- Ca-Ge co-doped wurtzite GaN with 16.7% Ca and 16.7% Ge on the cation sites, zero pressure, one Ga32Ca8Ge8N48 SQS: r2SCAN+rVV10 (remark: not checked against measurements) a-axis lattice constant 3.267 Å, lattice constant c 5.264 Å
- SiFN(CH3)2(a) → N(CH3)2(a) + SiF(a), CoSi(100), Co/Si termination: r2SCAN+rVV10//rev-vdW-DF2 (remark: not checked against measurements; the slab's lower magnetic state isn't used) reaction energy for separately adsorbed reactants and products 0.40 eV
- an O vacancy near the interface of amorphous HfO2 on amorphous InGaZnO4, 6.4 Å into the amorphous InGaZnO4 from interface 1, at a site bonded to 1 Ga + 2 In + 1 Zn: HISS (remark: one site in one model; one charge is only metastable; the defect moves or rebonds away from this site; not converged with the cell's size; a lower structure may be missing; the same calculation in HSE06 missed its lab check) Fermi level above the amorphous InGaZnO4 VBM at which charge states +2 and +1 have equal formation energy 5.28 eV
- wurtzite-type Ga0.67Sc0.33N(0001) capacitor with Ti-terminated TiN(111) electrodes at zero bias, monodomain ordered-alloy slab of 8 cation planes, minority cations forming zigzag chains, NaCl-structure TiN strained to be commensurate with the slab: r2SCAN+rVV10 (remark: this method missed its lab check; an interface reacted; includes any change in the interface's bonding) Δφ_Bn on switching P from pointing toward the electrode to pointing away from it 0.73 eV, change in electron barrier height on polarisation reversal (away from the electrode minus towards it, rescaled to a thick film) 0.75 eV, effective screening length λ_eff 0.029 Å
- nonpolar layered hexagonal ZnO in which the layers are held flat and magnesium substitutes for 25% of the cations by filling neighboring basal layers in sequence, no applied stress or strain, modeled with a Zn36Mg12O48 cell: r2SCAN+rVV10 (remark: not checked against measurements) energy difference from the wurtzite phase, E − E_wurtzite 56.8 meV per formula unit
- gas-phase reaction Zn(SiH3)Cl → Zn(SiH3) + Cl: PBE0-D3(BJ) bond strength as the dissociation enthalpy at T = 298 K 441.3 kJ/mol, reaction entropy ΔS_r (298 K, 1 bar) 136 J/(mol K)
- amorphous multicomponent oxide with In, Ga and Zn cations in a mole ratio of 5:1:6, O atom (bonded to 1 In and 3 Zn; 3.92 Å from the defect) at interstitial H (charge -1; as a hydroxyl; nearest metals In at 2.2 Å, Zn at 2.4 Å, Zn at 2.5 Å, In at 2.5 Å and In at 2.9 Å): LAK on r2SCAN geometries (remark: such values missed their lab check; a learned potential made the glass; metals trap two of the electrons, and in HSE06 such forms are almost never as stable as charge +1; includes a lasting rearrangement of the glass) ¹⁷O C_Q 3.92 MHz
- clean Rh(111) surface, intact adsorbed NH3, at a coverage of 1.01/nm²: r2SCAN on r2SCAN+rVV10 geometries work function after adsorption 4.14 eV
- gaseous BF3, name: boron trifluoride: ωB97M-V//ωB97X-D3(BJ) (remark: not checked against measurements; the ion is at best metastable) AEA -0.58 eV, first VDE of the corresponding monoanion 0.88 eV
- pseudomorphic Ta on Al(111): r2SCAN+rVV10 (remark: this method missed its lab check on wetting) energy change per atom on transferring metal from its unstrained bulk to monolayer 1 (negative when it wets) 0.89 eV, formation energy per atom of monolayer 2 relative to the unstrained bulk metal 0.03 eV, formation energy per atom of monolayer 3 relative to the unstrained bulk metal 0.21 eV, first-monolayer wetting energy per unit area relative to the bulk metal (negative = wetting) 2.08 J m⁻², adsorption energy per atom of the first monolayer, free-atom reference (positive = exothermic) 7.41 eV, energy of the substrate-capped first monolayer relative to the uncapped overlayer, per film atom -1.06 eV
- substitutional S on the Ni site at the Σ5(210)[001] symmetric tilt grain boundary of CsCl-type NiAl, number of solute atoms per unit GB area = 2.73 nm⁻²: r2SCAN + Landauer transport (remark: this method missed its lab check on pure metals' clean boundaries; the solute changed the boundary's structure; may not be converged) added area-specific resistance vs. the undoped boundary 0.376 fΩ m², ASR (area-specific resistance) 1.19 fΩ m², R̄ 54.8 %, specific Landauer conductance (per unit area) 0.4596 ×10¹⁵ S/m²
- Si0.5Ge0.5(100)-(2×1), with one H on each dimer atom, reaction Ge-H* + Si2H6 → Ge-SiH2(SiH3)* + H2, 1.22 nm² cell, gas at 10 Pa: transition-state theory on HSE06-D3(BJ)//r2SCAN+rVV10 (remark: r2SCAN+rVV10 missed its lab check on sticking probabilities; one random arrangement of the alloy) log10 of the site-normalised net rate (s⁻¹) at 150 °C, parallel reactions not considered -16.5, log10 of the site-normalised net rate (s⁻¹) at 250 °C, parallel reactions not considered -13.2, log10 of the site-normalised net rate (s⁻¹) at 350 °C, parallel reactions not considered -10.9, log10 of the site-normalised net rate (s⁻¹) at 450 °C, parallel reactions not considered -9.3
- amorphous InGaZnO4 with an areal OH density of 6.9 groups/nm², reaction O-H* + TiCl4 → O-TiCl3* + HCl (first ligand exchange), A = 1.16 nm² per surface cell: HSE06-D3(BJ)//r2SCAN+rVV10 (remark: r2SCAN+rVV10 missed its lab check on barriers; a barrierless path may exist; one patch of a glass that a learned potential made; other bonds change too) activation barrier relative to the start of the reaction pathway 1.17 eV, transition-state energy relative to the separated reactants -1.24 eV, backward barrier from the adsorbed products 0.34 eV, ΔE‡_overall, largest rise from any state to a subsequent one, desorption step included 1.17 eV
- gas-phase reaction Mo(EtCp)(CO)2(NO) + NH3 → Mo(NH2)(CO)2(NO) + EtCpH: transition-state theory on r2SCAN-D4//PBE0-D3(BJ) (remark: not checked against measurements; the saddle lies below the separated products; the barrier from the reactants' complex may be much higher) log10 of the reaction frequency per molecule (s⁻¹) in 100 Pa of co-reactant at 200 °C -14.1, log10 of the reaction frequency per molecule (s⁻¹) in 100 Pa of co-reactant at 300 °C -11.2, log10 of the reaction frequency per molecule (s⁻¹) in 100 Pa of co-reactant at 400 °C -9.2
- InCl2(H2O)-NH2 + H2O2 reaction in water (In–N bond oxidation, cluster model of InN), stepwise oxidation mechanism, 3 additional explicit waters, etchant concentration 1 mol/L: r2SCAN-D4/SMD//B3LYP-D4 (remark: this method missed its lab check; the metal has fewer neighbors than in many solids, so may react far more easily than its film; the metal may hold too few waters; ωB97M-V's barriers on metals are below measured ones) free energy of activation ΔG_act (25 °C, max. rise from reactants or any prior minimum) 101.0 kJ/mol, log₁₀(k_TST/s⁻¹) per bond (25 °C, [etchant] = 1 M) -4.9
- amorphous multicomponent oxide with In, Ga and Zn cations in a mole ratio of 2:3:1, O atom (bonded to 2 In and 1 Ga; 2.95 Å from the defect) at an O vacancy (charge 0; the missing O was bonded to 1 In, 1 Ga and 1 Zn; nearest metals Ga at 1.4 Å, Zn at 2.0 Å, In at 2.0 Å, In at 3.3 Å and Zn at 3.4 Å): r2SCAN (remark: such values missed their lab check; a learned potential made the glass) ¹⁷O C_Q 4.07 MHz, asymmetry η_Q of the quadrupole coupling tensor 0.83